Relaxed structures from a DFT study of Zr on Zn's site in MgZn3Se4 (P-43m)

They can include metastable forms and reference structures, such as a clean host or a free molecule. Learned potentials proposed many of the starting structures, and made any amorphous part.

A periodic cell (Mg6Se24Zn17Zr, charge +1, net moment 1 μB), relaxed in HSE06:
48
Lattice="-5.7376 -5.7376 5.7376 -5.7376 5.7376 5.7376 -5.7376 0 -11.4751" pbc="T T T"
Se -7.31 1.388 -7.15
Zn -8.537 -2.845 -5.795
Mg -5.704 -0.033 -5.72
Zn -8.672 2.894 -5.689
Se -9.901 -4.344 -4.329
Se -7.188 -1.475 -4.272
Se -10.029 1.449 -4.261
Zr -11.477 -2.864 -2.87
Zn -2.868 -0.023 -2.873
Zn -8.524 0.064 -2.907
Zn -11.473 2.873 -2.873
Se -7.184 -4.28 -1.473
Se -4.271 -1.467 -1.466
Se -12.917 1.449 -1.485
Se -7.175 1.49 -1.467
Se -10.001 4.261 -1.475
Se -9.885 -1.409 -1.413
Mg -11.466 0.028 0.026
Mg -5.74 -0.01 -0.011
Zn -8.597 2.868 -0.001
Zn -8.527 -2.917 0.06
Se -12.912 -1.494 1.439
Se -9.996 -4.283 1.46
Se -7.19 -1.456 1.482
Se -9.993 1.474 1.466
Se -4.287 1.457 1.466
Se -7.202 4.27 1.46
Zn -2.941 -0.075 2.828
Zn -11.45 -2.878 2.855
Zn -5.76 -2.878 2.874
Zn -14.268 -0.072 2.9
Zn -8.605 0 2.865
Zn -11.451 2.863 2.873
Zn -5.758 2.862 2.856
Se -10.022 -1.455 4.249
Se -7.214 -4.284 4.27
Se -4.298 -1.495 4.292
Se -7.217 1.473 4.264
Se -4.285 4.264 4.263
Zn -8.682 -2.917 5.668
Mg -11.472 -0.009 5.743
Mg -5.743 0.027 5.704
Zn -8.613 2.868 5.729
Mg -5.767 5.707 5.714
Se -7.325 -1.409 7.14
Se -10.034 1.49 7.196
Se -7.207 4.26 7.204
Zn -8.683 0.063 8.633

A periodic cell (Mg6Se24Zn17Zr, net moment 2 μB), relaxed in HSE06:
48
Lattice="-5.7376 -5.7376 5.7376 -5.7376 5.7376 5.7376 -5.7376 0 -11.4751" pbc="T T T"
Se -7.213 -1.463 -9.997
Se -10.036 -1.5 -7.163
Se -7.328 1.359 -7.11
Zn -8.546 -2.881 -5.767
Mg -5.732 -0.028 -5.719
Zn -8.671 2.856 -5.706
Se -9.889 -4.378 -4.363
Se -7.194 -1.482 -4.255
Se -10.033 1.446 -4.241
Zr -11.478 -2.856 -2.869
Zn -8.544 0.04 -2.864
Zn -2.869 -0.014 -2.87
Zn -11.476 2.875 -2.869
Zn -5.73 -2.869 -2.849
Se -7.193 -4.281 -1.465
Se -4.274 -1.459 -1.457
Se -12.921 1.448 -1.495
Se -7.167 1.505 -1.466
Se -10.004 4.275 -1.476
Se -9.872 -1.371 -1.36
Zn -8.541 -2.876 0.046
Mg -11.461 0.03 0.022
Mg -5.745 0 0
Zn -8.604 2.879 -0.009
Se -12.92 -1.5 1.428
Se -9.988 -4.284 1.453
Se -7.182 -1.45 1.505
Se -10.001 1.495 1.475
Se -4.282 1.456 1.465
Se -7.203 4.278 1.457
Zn -11.453 -2.873 2.831
Zn -5.744 2.869 2.847
Zn -5.761 -2.872 2.905
Zn -14.282 -0.052 2.862
Zn -2.933 -0.053 2.877
Zn -8.607 0.017 2.867
Se -10.034 -1.448 4.232
Se -7.227 -4.283 4.284
Se -7.214 1.496 4.259
Se -4.285 4.258 4.257
Zn -8.675 -2.875 5.689
Mg -11.47 0 5.739
Mg -5.757 0.03 5.717
Zn -8.61 2.879 5.744
Mg -5.748 5.71 5.721
Se -7.347 -1.37 7.098
Se -10.047 1.506 7.203
Zn -8.672 0.041 8.602

A periodic cell (Mg6Se24Zn17Zr, charge -1, net moment 1 μB), relaxed in HSE06:
48
Lattice="-5.7376 -5.7376 5.7376 -5.7376 5.7376 5.7376 -5.7376 0 -11.4751" pbc="T T T"
Mg -5.731 -0.005 -11.45
Se -7.21 -1.426 -9.982
Se -9.962 -1.483 -7.185
Se -7.218 1.519 -7.235
Zn -8.452 -2.894 -5.806
Zn -8.563 3 -5.793
Mg -5.757 0.057 -5.745
Mg -11.356 -0.079 -5.536
Se -9.864 -4.322 -4.354
Se -7.11 -1.497 -4.307
Se -9.947 1.68 -4.349
Se -4.293 1.415 -4.172
Zn -9.421 -0.722 -3.681
Zr -11.307 -2.55 -2.977
Zn -11.4 2.935 -2.896
Zn -5.713 -2.854 -2.827
Zn -2.878 -0.047 -2.814
Zn -5.826 2.82 -2.798
Se -12.832 1.424 -1.557
Se -7.313 1.413 -1.543
Se -7.183 -4.279 -1.429
Se -4.276 -1.464 -1.386
Se -9.992 4.315 -1.416
Se -9.851 -1.453 -1.136
Mg -5.854 0.047 -0.051
Zn -8.513 2.849 -0.037
Mg -11.406 0.094 0.079
Zn -8.535 -2.988 0.192
Se -7.172 -1.457 1.54
Se -12.874 -1.418 1.461
Se -4.351 1.424 1.48
Se -9.935 1.529 1.533
Se -7.194 4.276 1.506
Zn -5.726 -2.839 2.932
Zn -14.296 -0.05 2.9
Zn -8.57 0.024 2.926
Zn -2.901 0.015 2.88
Zn -5.765 2.845 2.911
Se -10.055 -1.451 4.236
Se -7.21 -4.277 4.301
Se -7.133 1.413 4.37
Zn -8.775 -2.954 5.667
Mg -11.464 -0.014 5.769
Zn -8.558 2.868 5.751
Se -7.477 -1.419 7.06
Se -10.041 1.527 7.199
Zn -8.671 0.087 8.597
Se -10.029 -1.404 9.963

A periodic cell (Mg6Se24Zn17Zr, charge -2), relaxed in HSE06:
48
Lattice="-5.7376 -5.7376 5.7376 -5.7376 5.7376 5.7376 -5.7376 0 -11.4751" pbc="T T T"
Se -7.209 -1.43 -9.953
Se -7.305 1.508 -7.291
Se -10.001 -1.483 -7.156
Zn -8.488 -2.877 -5.78
Mg -5.688 0.182 -5.841
Zn -8.605 2.952 -5.799
Mg -11.477 -5.682 -5.652
Mg -11.438 -0.095 -5.555
Se -7.046 -1.453 -4.396
Se -9.853 -4.3 -4.289
Se -9.986 1.611 -4.347
Se -4.25 1.403 -4.124
Zn -9.33 -0.739 -3.685
Zn -11.402 2.908 -2.859
Zn -5.7 -2.795 -2.841
Zn -2.859 -0.025 -2.764
Zn -5.716 2.838 -2.78
Zr -11.058 -2.549 -2.577
Se -12.879 1.441 -1.528
Se -7.229 1.475 -1.522
Se -9.954 4.294 -1.441
Se -4.282 -1.437 -1.346
Se -9.662 -1.067 -1.095
Zn -9.385 -3.66 -0.722
Mg -5.907 0.019 0.029
Zn -8.496 2.852 -0.025
Mg -11.442 0.176 0.14
Se -12.836 -1.502 1.406
Se -7.258 -1.523 1.473
Se -4.366 1.465 1.469
Se -7.185 4.299 1.533
Se -9.905 1.565 1.569
Zn -14.228 -0.087 2.842
Zn -5.795 -2.765 2.887
Zn -8.484 -0.012 2.878
Zn -2.977 0.006 2.859
Zn -5.76 2.863 2.934
Se -12.839 1.42 4.229
Se -7.193 -4.245 4.341
Se -9.999 -1.403 4.279
Se -7.151 1.44 4.384
Zn -8.713 -2.888 5.726
Mg -11.456 0.015 5.79
Zn -8.582 2.871 5.776
Se -7.333 -1.527 7.234
Se -10.029 1.523 7.249
Zn -8.647 0.029 8.59
Se -10.055 -1.38 10.018

A periodic cell (Mg6Se24Zn17Zr, charge -4), relaxed in HSE06:
48
Lattice="-5.7376 -5.7376 5.7376 -5.7376 5.7376 5.7376 -5.7376 0 -11.4751" pbc="T T T"
Se -7.541 1.097 -7.289
Zn -8.596 -2.8 -5.859
Mg -5.739 0.075 -5.846
Mg -11.396 0.088 -5.727
Se -9.911 1.659 -4.469
Se -10.011 -4.221 -4.444
Se -7.193 -1.435 -4.345
Se -4.425 1.32 -3.947
Zn -8.545 0.235 -3.107
Zn -5.807 -2.874 -2.87
Zn -11.43 2.755 -2.949
Zn -2.822 -0.091 -2.786
Zr -11.504 -2.925 -2.474
Zn -9.328 -4.902 -2.162
Zn -13.563 -0.97 -2.026
Se -9.819 -1.05 -1.499
Se -12.943 1.485 -1.492
Se -7.195 1.535 -1.462
Se -10.045 4.233 -1.499
Se -4.308 -1.492 -1.431
Se -7.163 -4.112 -1.34
Zn -9.988 -3.292 -0.325
Zn -12.623 -2.437 -0.152
Mg -5.912 -0.101 -0.013
Zn -8.649 2.893 -0.031
Mg -11.482 0.101 0.074
Se -4.374 1.424 1.341
Se -7.377 -1.539 1.413
Se -7.22 4.294 1.402
Se -9.964 1.533 1.527
Se -12.896 -1.171 1.826
Zn -3.052 -0.218 2.624
Zn -5.82 -2.887 2.686
Zn -5.741 2.882 2.817
Zn -8.532 -0.018 2.864
Zn -11.467 -2.696 2.989
Se -4.406 -1.504 4.196
Se -4.395 4.262 4.187
Se -7.207 -4.286 4.256
Se -7.199 1.484 4.259
Se -9.954 -1.379 4.38
Zn -8.6 -2.903 5.715
Mg -11.463 0.141 5.775
Zn -8.723 2.754 5.76
Se -7.138 -1.499 7.063
Se -7.202 4.186 7.09
Se -9.961 1.41 7.312
Mg -11.45 -0.038 11.406

A periodic cell (Mg6Se24Zn17Zr, charge -3, net moment 1 μB), relaxed in HSE06:
48
Lattice="-5.7376 -5.7376 5.7376 -5.7376 5.7376 5.7376 -5.7376 0 -11.4751" pbc="T T T"
Se -7.462 1.128 -7.165
Zn -8.588 -2.765 -5.814
Mg -5.653 0.074 -5.779
Mg -11.398 0.105 -5.746
Se -10.054 -4.198 -4.445
Se -9.924 1.601 -4.401
Se -7.184 -1.419 -4.295
Se -4.355 1.431 -4.052
Zn -8.551 0.199 -3.02
Zn -5.782 -2.856 -2.859
Zn -11.437 2.774 -2.945
Zn -2.863 -0.05 -2.81
Zr -11.482 -2.872 -2.45
Zn -9.324 -5.088 -2.302
Zn -13.606 -0.72 -2.272
Se -12.921 1.527 -1.451
Se -10.052 4.182 -1.451
Se -7.155 -4.204 -1.389
Se -4.301 -1.471 -1.427
Se -9.817 -1.099 -1.375
Se -7.162 1.516 -1.444
Zn -9.443 -3.397 -0.496
Zn -13.35 -2.306 -0.386
Mg -5.857 -0.074 0.034
Zn -8.628 2.839 0.012
Mg -11.578 -0.011 0.103
Se -7.332 -1.524 1.427
Se -4.332 1.457 1.396
Se -7.223 4.287 1.442
Se -10.016 1.483 1.517
Se -13.025 -1.282 1.755
Zn -5.79 -2.874 2.703
Zn -3.013 -0.16 2.7
Zn -11.508 -2.719 2.919
Zn -8.546 -0.018 2.855
Zn -5.742 2.891 2.859
Se -7.204 -4.28 4.24
Se -4.379 -1.488 4.217
Se -10 -1.389 4.334
Se -7.215 1.494 4.268
Se -4.321 4.207 4.275
Zn -8.633 -2.902 5.672
Mg -5.729 5.702 5.658
Mg -11.445 0.108 5.817
Zn -8.706 2.785 5.777
Se -7.118 -1.517 7.023
Se -7.199 4.227 7.13
Se -9.941 1.414 7.319

A periodic cell (Mg6Se24Zn17Zr, charge +2), relaxed in DD-RSH-CAM:
48
Lattice="-5.7376 -5.7376 5.7376 -5.7376 5.7376 5.7376 -5.7376 0 -11.4751" pbc="T T T"
Se -7.248 1.416 -7.163
Zn -8.528 -2.797 -5.813
Mg -5.682 -0.045 -5.684
Zn -8.688 2.941 -5.663
Se -9.974 -4.313 -4.305
Se -7.192 -1.471 -4.265
Se -10.03 1.451 -4.273
Zr -11.481 -2.865 -2.862
Zn -2.87 -0.023 -2.87
Zn -8.514 0.088 -2.93
Zn -11.476 2.876 -2.869
Zn -5.726 2.867 -2.846
Se -7.183 -4.269 -1.465
Se -4.274 -1.453 -1.454
Se -12.922 1.452 -1.464
Se -10.022 4.262 -1.457
Se -9.964 -1.427 -1.425
Se -7.19 1.474 -1.445
Mg -5.736 -0.006 -0.009
Zn -8.601 2.868 0.015
Zn -8.52 -2.949 0.093
Mg -11.497 0.054 0.062
Se -10.02 -4.275 1.478
Se -12.922 -1.47 1.46
Se -7.192 -1.442 1.463
Se -9.999 1.466 1.468
Se -4.294 1.468 1.466
Se -7.203 4.283 1.454
Zn -5.751 -2.873 2.845
Zn -2.951 -0.085 2.776
Zn -8.607 -0.004 2.868
Zn -11.436 2.868 2.883
Zn -5.779 2.867 2.855
Zn -14.265 -0.081 2.96
Se -7.195 -4.277 4.258
Se -4.295 -1.472 4.279
Se -10.024 -1.441 4.274
Se -7.214 1.464 4.27
Se -4.288 4.268 4.265
Zn -8.698 -2.953 5.64
Mg -11.48 -0.006 5.747
Mg -5.718 0.052 5.678
Zn -8.613 2.868 5.72
Mg -5.795 5.696 5.687
Se -7.252 -1.431 7.163
Se -10.023 1.474 7.181
Se -7.193 4.261 7.194
Zn -8.7 0.086 8.665

A periodic cell (Mg6Se24Zn17Zr, charge +1, net moment 1 μB), relaxed in DD-RSH-CAM with forces of up to 0.10 eV/Å left:
48
Lattice="-5.7376 -5.7376 5.7376 -5.7376 5.7376 5.7376 -5.7376 0 -11.4751" pbc="T T T"
Se -7.302 1.381 -7.147
Zn -8.54 -2.846 -5.794
Mg -5.704 -0.034 -5.72
Zn -8.67 2.893 -5.691
Se -9.91 -4.352 -4.332
Se -7.183 -1.471 -4.279
Se -10.035 1.441 -4.27
Zr -11.476 -2.863 -2.869
Zn -2.868 -0.018 -2.873
Zn -8.523 0.065 -2.908
Zn -11.472 2.87 -2.873
Se -7.176 -4.285 -1.466
Se -4.276 -1.46 -1.461
Se -12.911 1.441 -1.477
Se -7.169 1.483 -1.459
Se -10.008 4.267 -1.471
Se -9.892 -1.403 -1.412
Mg -11.465 0.025 0.025
Mg -5.739 -0.011 -0.011
Zn -8.598 2.868 -0.001
Zn -8.529 -2.915 0.058
Se -12.906 -1.488 1.432
Se -10.004 -4.288 1.452
Se -7.184 -1.449 1.475
Se -10 1.467 1.459
Se -4.295 1.451 1.459
Se -7.198 4.276 1.454
Zn -2.941 -0.073 2.827
Zn -11.451 -2.876 2.857
Zn -5.759 -2.877 2.873
Zn -14.267 -0.07 2.901
Zn -8.605 0.002 2.865
Zn -11.451 2.864 2.873
Zn -5.758 2.864 2.856
Se -7.206 -4.288 4.278
Se -4.304 -1.489 4.297
Se -10.028 -1.448 4.256
Se -7.209 1.466 4.27
Se -4.29 4.269 4.27
Zn -8.682 -2.915 5.67
Mg -11.473 -0.01 5.743
Mg -5.744 0.025 5.704
Zn -8.612 2.868 5.729
Mg -5.767 5.706 5.714
Se -7.317 -1.403 7.139
Se -10.04 1.483 7.188
Se -7.2 4.266 7.199
Zn -8.684 0.065 8.634

A periodic cell (Mg6Se24Zn17Zr, net moment 2 μB), relaxed in DD-RSH-CAM:
48
Lattice="-5.7376 -5.7376 5.7376 -5.7376 5.7376 5.7376 -5.7376 0 -11.4751" pbc="T T T"
Se -7.206 -1.456 -10.004
Se -10.042 -1.492 -7.156
Se -7.314 1.354 -7.105
Zn -8.549 -2.881 -5.765
Mg -5.732 -0.03 -5.718
Zn -8.668 2.855 -5.708
Se -9.903 -4.383 -4.368
Se -7.189 -1.476 -4.26
Se -10.039 1.439 -4.249
Zr -11.478 -2.856 -2.869
Zn -8.547 0.039 -2.864
Zn -2.869 -0.013 -2.87
Zn -11.476 2.875 -2.869
Zn -5.731 -2.869 -2.847
Se -7.189 -4.288 -1.459
Se -12.915 1.441 -1.487
Se -7.161 1.497 -1.459
Se -10.011 4.282 -1.47
Se -4.281 -1.452 -1.449
Se -9.885 -1.367 -1.357
Zn -8.544 -2.875 0.044
Mg -11.461 0.03 0.022
Mg -5.744 0.001 0.001
Zn -8.604 2.878 -0.009
Se -9.995 -4.291 1.446
Se -12.913 -1.492 1.421
Se -7.196 4.285 1.449
Se -7.176 -1.443 1.497
Se -4.286 1.45 1.458
Se -10.008 1.49 1.469
Zn -11.454 -2.873 2.831
Zn -5.744 2.869 2.846
Zn -5.761 -2.872 2.905
Zn -2.931 -0.051 2.878
Zn -14.285 -0.05 2.861
Zn -8.607 0.019 2.867
Se -10.04 -1.442 4.24
Se -7.219 -4.29 4.291
Se -7.207 1.49 4.265
Se -4.29 4.263 4.263
Zn -8.671 -2.874 5.691
Mg -11.471 0.001 5.738
Mg -5.758 0.03 5.717
Zn -8.61 2.879 5.744
Mg -5.748 5.708 5.72
Se -7.333 -1.366 7.095
Se -10.053 1.498 7.196
Zn -8.669 0.041 8.603

A periodic cell (Mg6Se24Zn17Zr, charge -1, net moment 1 μB), relaxed in DD-RSH-CAM:
48
Lattice="-5.7376 -5.7376 5.7376 -5.7376 5.7376 5.7376 -5.7376 0 -11.4751" pbc="T T T"
Se -7.205 -1.423 -9.985
Se -9.967 -1.472 -7.179
Se -7.197 1.519 -7.239
Zn -8.462 -2.889 -5.795
Zn -8.553 3.002 -5.8
Mg -5.754 0.062 -5.745
Mg -11.471 5.727 -5.712
Mg -11.354 -0.084 -5.526
Se -9.882 -4.33 -4.356
Se -9.952 1.683 -4.357
Se -7.092 -1.487 -4.311
Se -4.299 1.412 -4.178
Zn -9.385 -0.691 -3.655
Zr -11.306 -2.543 -2.984
Zn -11.401 2.937 -2.888
Zn -5.711 -2.851 -2.821
Zn -2.877 -0.049 -2.818
Zn -5.837 2.811 -2.799
Se -7.329 1.38 -1.556
Se -12.828 1.418 -1.543
Se -7.179 -4.285 -1.425
Se -4.279 -1.456 -1.375
Se -9.997 4.321 -1.405
Se -9.86 -1.445 -1.138
Mg -5.861 0.045 -0.057
Zn -8.514 2.84 -0.045
Mg -11.402 0.095 0.081
Zn -8.534 -2.985 0.188
Se -12.867 -1.409 1.455
Se -7.167 -1.447 1.532
Se -4.363 1.414 1.472
Se -9.94 1.526 1.53
Se -7.188 4.277 1.494
Zn -5.726 -2.838 2.931
Zn -14.301 -0.049 2.899
Zn -8.571 0.025 2.929
Zn -2.899 0.022 2.88
Zn -5.767 2.842 2.914
Se -10.069 -1.448 4.238
Se -7.203 -4.285 4.305
Se -7.123 1.399 4.382
Zn -8.78 -2.959 5.663
Mg -11.464 -0.014 5.768
Zn -8.555 2.864 5.751
Se -7.476 -1.421 7.053
Se -10.048 1.52 7.191
Zn -8.669 0.088 8.597
Se -10.036 -1.399 9.968

A periodic cell (Mg6Se24Zn17Zr, charge -2), relaxed in DD-RSH-CAM:
48
Lattice="-5.7376 -5.7376 5.7376 -5.7376 5.7376 5.7376 -5.7376 0 -11.4751" pbc="T T T"
Se -7.203 -1.426 -9.957
Se -7.294 1.508 -7.298
Se -10.014 -1.474 -7.15
Zn -8.5 -2.875 -5.772
Mg -5.688 0.189 -5.844
Zn -8.601 2.954 -5.804
Mg -11.478 -5.681 -5.648
Mg -11.442 -0.099 -5.55
Se -7.028 -1.445 -4.408
Se -9.997 1.613 -4.356
Se -9.871 -4.301 -4.288
Se -4.258 1.397 -4.125
Zn -9.293 -0.707 -3.67
Zn -5.695 -2.785 -2.835
Zn -2.853 -0.027 -2.766
Zn -5.726 2.837 -2.781
Zn -11.402 2.911 -2.849
Zr -11.056 -2.544 -2.574
Se -12.876 1.436 -1.515
Se -7.241 1.447 -1.537
Se -9.959 4.304 -1.428
Se -4.283 -1.426 -1.334
Se -9.665 -1.061 -1.095
Zn -9.346 -3.639 -0.696
Mg -5.919 0.014 0.021
Zn -8.499 2.841 -0.033
Mg -11.436 0.176 0.14
Se -12.831 -1.491 1.4
Se -7.27 -1.536 1.443
Se -4.383 1.453 1.458
Se -7.179 4.298 1.52
Se -9.911 1.562 1.567
Zn -14.235 -0.078 2.844
Zn -5.802 -2.766 2.879
Zn -8.488 -0.021 2.868
Zn -2.981 0.008 2.856
Zn -5.761 2.859 2.937
Se -12.819 1.414 4.235
Se -7.184 -4.251 4.345
Se -10.008 -1.401 4.284
Se -7.148 1.421 4.388
Zn -8.715 -2.893 5.727
Mg -11.451 0.014 5.793
Zn -8.579 2.867 5.776
Se -7.324 -1.535 7.235
Se -10.033 1.516 7.245
Zn -8.643 0.028 8.592
Se -10.065 -1.372 10.024

A periodic cell (Mg6Se24Zn17Zr, charge -3, net moment 1 μB), relaxed in DD-RSH-CAM:
48
Lattice="-5.7376 -5.7376 5.7376 -5.7376 5.7376 5.7376 -5.7376 0 -11.4751" pbc="T T T"
Se -7.443 1.121 -7.175
Zn -8.6 -2.761 -5.818
Mg -11.394 0.103 -5.753
Mg -5.649 0.078 -5.78
Se -10.067 -4.189 -4.438
Se -9.918 1.607 -4.424
Se -7.178 -1.42 -4.303
Se -4.374 1.428 -4.048
Zn -8.541 0.212 -3.03
Zn -11.426 2.793 -2.952
Zn -5.779 -2.854 -2.856
Zn -2.878 -0.053 -2.805
Zr -11.48 -2.862 -2.427
Zn -9.276 -5.106 -2.317
Zn -13.627 -0.678 -2.294
Se -7.124 -4.207 -1.362
Se -4.301 -1.484 -1.406
Se -9.832 -1.075 -1.399
Se -12.906 1.543 -1.448
Se -7.153 1.513 -1.437
Se -10.055 4.187 -1.433
Zn -9.382 -3.359 -0.471
Zn -13.457 -2.326 -0.371
Mg -5.859 -0.083 0.026
Zn -8.632 2.829 0.016
Mg -11.594 -0.024 0.089
Se -7.333 -1.546 1.403
Se -4.338 1.448 1.384
Se -7.225 4.292 1.443
Se -10.032 1.468 1.51
Se -13.038 -1.243 1.762
Zn -5.797 -2.898 2.708
Zn -3.008 -0.159 2.698
Zn -8.555 -0.035 2.842
Zn -11.521 -2.702 2.92
Zn -5.745 2.885 2.856
Se -7.208 -4.296 4.249
Se -4.392 -1.483 4.203
Se -9.999 -1.391 4.343
Se -7.211 1.468 4.258
Se -4.332 4.219 4.276
Zn -8.62 -2.895 5.685
Mg -11.43 0.093 5.83
Zn -8.694 2.762 5.781
Se -7.094 -1.509 7.031
Se -7.192 4.234 7.116
Se -9.928 1.387 7.334
Mg -11.463 -0.024 11.402

A periodic cell (Mg6Se24Zn17Zr, charge -4), relaxed in DD-RSH-CAM with forces of up to 0.10 eV/Å left:
48
Lattice="-5.7376 -5.7376 5.7376 -5.7376 5.7376 5.7376 -5.7376 0 -11.4751" pbc="T T T"
Se -7.522 1.091 -7.303
Zn -8.609 -2.8 -5.87
Mg -5.729 0.095 -5.848
Mg -11.385 0.091 -5.738
Se -10.03 -4.213 -4.45
Se -9.903 1.661 -4.487
Se -7.186 -1.438 -4.36
Se -4.44 1.31 -3.937
Zn -8.533 0.24 -3.12
Zn -11.42 2.771 -2.962
Zn -5.817 -2.871 -2.858
Zn -2.835 -0.099 -2.773
Zr -11.502 -2.915 -2.455
Zn -9.299 -4.932 -2.196
Zn -13.567 -0.93 -2.06
Se -9.84 -1.022 -1.521
Se -12.927 1.491 -1.496
Se -7.193 1.53 -1.455
Se -10.057 4.236 -1.482
Se -4.309 -1.508 -1.405
Se -7.164 -4.103 -1.3
Zn -9.901 -3.256 -0.307
Zn -12.693 -2.46 -0.126
Mg -5.916 -0.108 -0.021
Zn -8.655 2.888 -0.026
Mg -11.495 0.09 0.071
Se -4.383 1.418 1.329
Se -7.383 -1.549 1.393
Se -7.223 4.298 1.405
Se -9.983 1.525 1.524
Se -12.905 -1.122 1.85
Zn -3.052 -0.218 2.614
Zn -5.834 -2.909 2.685
Zn -5.739 2.885 2.82
Zn -8.543 -0.029 2.851
Zn -11.479 -2.683 2.993
Se -4.422 -1.502 4.177
Se -7.193 1.463 4.249
Se -4.381 4.234 4.22
Se -7.211 -4.298 4.269
Se -9.956 -1.374 4.388
Zn -8.591 -2.893 5.729
Mg -11.457 0.134 5.784
Zn -8.709 2.728 5.767
Se -7.113 -1.483 7.061
Se -7.192 4.196 7.075
Se -9.959 1.387 7.321
Mg -11.441 -0.038 11.397

A periodic cell (Mg6Se24Zn17Zr, charge -2, net moment 2 μB), relaxed in DD-RSH-CAM:
48
Lattice="-5.7376 -5.7376 5.7376 -5.7376 5.7376 5.7376 -5.7376 0 -11.4751" pbc="T T T"
Se -7.352 1.166 -7.092
Mg -11.441 0.164 -5.759
Zn -8.688 -2.804 -5.676
Mg -5.761 -0.093 -5.668
Se -9.96 1.564 -4.324
Se -10.083 -4.233 -4.219
Se -7.242 -1.465 -4.18
Zn -2.899 -0.028 -2.889
Zn -8.646 0.128 -2.9
Zn -11.46 2.847 -2.93
Zn -5.764 2.891 -2.856
Zr -11.705 -2.635 -2.627
Zn -13.668 -0.531 -2.332
Se -4.318 -1.464 -1.469
Se -7.184 -4.296 -1.399
Se -7.184 1.485 -1.428
Se -12.958 1.663 -1.403
Se -10.047 4.273 -1.445
Se -9.789 -1.326 -1.289
Zn -13.712 -2.31 -0.576
Mg -11.664 -0.124 -0.136
Mg -5.764 -0.013 0.009
Zn -8.676 2.834 0.002
Zn -8.52 -2.874 0.083
Se -10.12 1.407 1.403
Se -7.248 4.278 1.406
Se -10.049 -4.27 1.458
Se -7.173 -1.441 1.539
Se -4.301 1.456 1.456
Se -12.986 -1.407 1.62
Zn -5.699 -2.952 2.834
Zn -2.954 -0.135 2.828
Zn -8.668 0.034 2.844
Zn -5.782 2.901 2.849
Zn -14.415 0.061 2.933
Zn -11.494 2.822 2.874
Se -7.243 -4.304 4.239
Se -7.261 1.5 4.227
Se -4.387 -1.469 4.301
Se -10.065 -1.431 4.261
Se -4.449 4.321 4.261
Zn -8.674 -2.902 5.65
Mg -5.769 -5.703 5.761
Mg -11.419 0.041 5.822
Zn -8.699 2.814 5.766
Se -7.303 -1.347 6.898
Se -7.231 4.254 7.146
Se -9.94 1.398 7.285
